Computed values

We ran r2SCAN+rVV10 on a Cl atom (in BCl2; bonded to B, and to Mo of the surface) of reacted BCl3 (split into BCl2 (on Mo and O) and Cl (on Mo)) on 0.5 ML O(3-fold hollow)/Mo(110)-(2×1) (coverage 0.89 per nm²) (remark: other products may be lower) and found that its interatomic distance between bonded Cl and B atoms is 1.83 angstrom, its Cl–Mo(surf) bond length is 2.65 angstrom and its height h above the top non-H atom of the adsorbate-free slab is 1.4 angstrom.
We ran r2SCAN+rVV10 on a Cl atom (bonded to B, and to Al of the surface; one of 2 alike) of intact adsorbed BCl3 on pristine NiAl(110) (coverage 1.08 per nm²) and found that its interatomic distance between bonded Cl and B atoms is 1.99 angstrom, its Cl–Al(surf) bond length is 2.38 angstrom and its height h above the top non-H atom of the adsorbate-free slab is 2.5 angstrom.
We ran r2SCAN+rVV10 on a Cl atom (in BCl2; bonded to B; one of 2 alike) of the adsorbed product of the step O-H* + BCl3 → O-BCl2* + HCl on hydroxylated α-cristobalite SiO2(101) (single silanols, 4.9 OH/nm²) (coverage 0.61 per nm²) (remark: the product may have lower forms) and found that its interatomic distance between bonded Cl and B atoms is 1.75 angstrom and its height h above the top non-H atom of the adsorbate-free slab is 1.4 angstrom.
When a Cl atom (bonded to B; accepting 2 H bonds from N; one of 3 alike) of intact adsorbed BCl3 on NH2/NH3-terminated AlN(0001) (3:1, one adsorbate on each top Al atom) (coverage 1.00 per nm²) is calculated with r2SCAN+rVV10 (remark: the slab has an unscreened polarization field), the interatomic distance between bonded Cl and B atoms is 1.86 angstrom, the smallest hydrogen–acceptor separation in hydrogen bonds donated to this atom by nitrogen is 2.26 angstrom and the height h above the top non-H atom of the adsorbate-free slab is 2.5 angstrom.
When a Cl atom (bonded to B; accepting 2 H bonds from O) of intact adsorbed BCl3 on amorphous InGaZnO4 with 6.9 OH per nm² (coverage 0.86 per nm²) is calculated with r2SCAN+rVV10 (remark: one small patch, and a learned potential made the glass; the surface is metastable, as it has a lower form; a bond of the surface opens), the interatomic distance between bonded Cl and B atoms is 1.93 angstrom, the smallest hydrogen–acceptor separation in hydrogen bonds donated to this atom by oxygen is 2.30 angstrom and the height h above the top non-H atom of the adsorbate-free slab is -0.4 angstrom.
When a Cl atom (bonded to B; accepting 2 H bonds from O; one of 3 alike) of intact adsorbed BCl3 on hydroxylated α-Al2O3(0001) slab carrying 15.3 bridging OH groups per square nanometer of surface (coverage 0.73 per nm²) is calculated with r2SCAN+rVV10 (remark: a bond of the surface opens), the interatomic distance between bonded Cl and B atoms is 1.88 angstrom, the smallest hydrogen–acceptor separation in hydrogen bonds donated to this atom by oxygen is 2.34 angstrom and the height h above the top non-H atom of the adsorbate-free slab is 2.7 angstrom.
We ran r2SCAN+rVV10 on a Cl atom (bonded to B, and to Ti of the surface; one of 3 alike) of intact adsorbed BCl3 on pristine TiN(100) (coverage 0.86 per nm²) and found that its interatomic distance between bonded Cl and B atoms is 1.91 angstrom, its Cl–Ti(surf) bond length is 2.73 angstrom and its height h above the top non-H atom of the adsorbate-free slab is 2.5 angstrom.
We ran r2SCAN+rVV10 on a Cl atom (in BCl2; bonded to B, and to Rh of the surface; one of 2 alike) of reacted BCl3 (split into BCl2 (on Rh) and Cl (on Rh)) on adsorbate-free Rh(111) (coverage 1.01 per nm²) (remark: other products may be lower) and found that its interatomic distance between bonded Cl and B atoms is 1.84 angstrom, its Cl–Rh(surf) bond length is 2.63 angstrom and its height h above the top non-H atom of the adsorbate-free slab is 2.6 angstrom.
When a Cl atom (bonded to B; accepting an H bond from O; one of 2 alike) of intact adsorbed BCl3 on am-HfO2 with a surface OH concentration of 6.7 per nm² (coverage 0.84 per nm²) is calculated with r2SCAN+rVV10 (remark: one small patch, and a learned potential made the glass; a bond of the surface opens), the interatomic distance between bonded Cl and B atoms is 1.85 angstrom, the H-bond distance as acceptor, measured to the H on the donor O is 2.35 angstrom and the height h above the top non-H atom of the adsorbate-free slab is 1.0 angstrom.
We ran r2SCAN+rVV10 on a Cl atom (bonded to B) of intact adsorbed BCl3 on bare RuAl(110) (coverage 1.00 per nm²) (remark: at best metastable, as a reacted form is lower) and found that its interatomic distance between bonded Cl and B atoms is 1.73 angstrom and its height h above the top non-H atom of the adsorbate-free slab is 5.2 angstrom.